DFT results

compound, case, functional, remark, shortest bond length O-Zr [Å], longest bond length O-Zr [Å], bond length O-Si (to the adsorbate) [Å]
hydroxylated (-111) face of monoclinic-phase ZrO₂ bearing 4.5 bridging OH groups per square nanometer, "surface O atom (bonded to 3 Zr, and to Si of the adsorbate; 0.9 Å below the adsorbate-free surface's top heavy atom) beside intact adsorbed SiH2I2, adsorbed at a surface density of 0.75 × 10¹⁴ per cm²", r2SCAN+rVV10, "at best metastable, as a reacted form is lower; a bond of the surface opens", 2.26, 2.36, 1.79